Computed values

optB86b-vdW run on hexagonal intermetallic LaIr5 (No. 191) finished: magnetic moment = 0.00 μB/atom
r2SCAN+rVV10 run on tetragonal intermetallic GaSnBi (No. 107) finished: magnetic moment = 0.00 μB/atom
r2SCAN+U+rVV10 run on 2H delafossite AlCuO2 finished: magnetic moment = 0.00 μB/atom
r2SCAN+rVV10 run on orthorhombic lead tin oxide (Pb2SnO4) (No. 55) finished: magnetic moment = 0.00 μB/atom